PET-OMat-S (machine-learned potential) predicts that PdAuAg$_{4}$ (No. 12) has a ΔE$_{f}$ of -0.08 eV per atom. vdW-DF predicts that a free-standing 2D crystal of Ta$_{2}$NbMo$_{2}$S$_{10}$ (No. 8) (1L) (remark: doubtful: it includes the strain energy of another functional's geometry) has a ΔE$_{f}$ of -1.04 eV per atom. DFT-LDA predicts that Ga$_{2}$Al$_{3}$As$_{3}$Sb$_{2}$ (No. 119) (remark: doubtful: it includes the strain energy of another functional's geometry) has a ΔE$_{f}$ of -0.26 eV per atom. hybrid DFT (HSE06) gives Y$_{3}$MnAl$_{3}$Ge$_{2}$ (No. 189) (remark: not the ground state; doubtful: it includes the strain energy of another functional's geometry) a ΔE$_{f}$ of -0.68 eV per atom. WC gives PbGe$_{3}$STe$_{3}$ (No. 8) a ΔE$_{f}$ of -0.17 eV per atom. hybrid DFT (HSE06) gives Bi$_{2}$Si$_{3}$O$_{9}$ (No. 176) (remark: doubtful: it includes the strain energy of another functional's geometry) a ΔE$_{f}$ of -2.32 eV per atom. hybrid DFT (HSE06) gives KLi2LuSb2 (P-3m1) a ΔE$_{f}$ of -0.86 eV per atom. MACE-MPA-0 (machine-learned potential) predicts that Sc3RuCoAl4 (P-6) has a ΔE$_{f}$ of -0.58 eV per atom. SOGGA gives ordered Cs₀.₅K₀.₂₅Rb₀.₂₅InO (P1) a ΔE$_{f}$ of -1.07 eV per atom. DFT (r2SCAN) predicts that Co$_{6}$Zn$_{2}$CdSi$_{3}$ (No. 65) has a ΔE$_{f}$ of -0.19 eV per atom. r2SCAN+D3(BJ) predicts that a free-standing 2D crystal of VSn$_{3}$SSe$_{7}$ (No. 8) (1L) (remark: doubtful: it includes the strain energy of another functional's geometry) has a ΔE$_{f}$ of -0.41 eV per atom. PET-OMAD-S (machine-learned potential) gives Na2CdSiS4 (I-42m) a ΔE$_{f}$ of -0.92 eV per atom. SevenNet-0 (machine-learned potential) predicts that Ti$_{3}$RhZn$_{2}$ (No. 99) has a ΔE$_{f}$ of -0.43 eV per atom. r2SCAN+SOC predicts that Ti$_{2}$In$_{3}$ (No. 83) (remark: doubtful: it includes the strain energy of another functional's geometry) has a ΔE$_{f}$ of -0.21 eV per atom. hybrid DFT (HSE06) gives ScGe (No. 141) (remark: doubtful: it includes the strain energy of another functional's geometry) a ΔE$_{f}$ of -0.88 eV per atom. DFT (PBEsol) gives In$_{3}$GaAl$_{4}$Sb$_{3}$As$_{5}$ (No. 6) a ΔE$_{f}$ of -0.20 eV per atom. PET-OMat-S (machine-learned potential) predicts that NbCo3C4 (Pm-3m) has a ΔE$_{f}$ of 0.57 eV per atom. DFT (PBEsol) gives CsLi$_{3}$TaNb$_{3}$S$_{12}$ (No. 148) a ΔE$_{f}$ of -0.98 eV per atom. PET-OMat-S (machine-learned potential) predicts that La2CeSn3Bi6 (C2/m) has a ΔE$_{f}$ of -0.52 eV per atom. PET-MAD-S 1.6 (machine-learned potential) gives Mo$_{3}$WSb$_{6}$ (No. 8) a ΔE$_{f}$ of 0.11 eV per atom. DFT (r2SCAN) gives In$_{2}$Ga$_{2}$PSb$_{3}$ (No. 166) a ΔE$_{f}$ of -0.01 eV per atom. PET-OMat-S (machine-learned potential) predicts that NbRh (No. 51) has a ΔE$_{f}$ of -0.39 eV per atom. SevenNet-0 (machine-learned potential) gives RuB (No. 187) a ΔE$_{f}$ of -0.29 eV per atom. hybrid DFT (HSE06) gives Mg$_{4}$Au$_{5}$Al (No. 123) (remark: doubtful: it includes the strain energy of another functional's geometry) a ΔE$_{f}$ of -0.54 eV per atom.